DFT results

r2SCAN predicts that a regular Si-Si bond with added OH near the interface of SiO2 on Si0.75Ge0.25(001) strained to Si (1.6 Å into the Si0.75Ge0.25 from interface 1) (remark: one site in one model; a metastable level in HSE06; a lower structure may be missing; its depth differs with its charge; the same calculation in HSE06 missed its lab check) has a transition level above valence band of Si0.75Ge0.25 (0/-1) of 0.31 eV.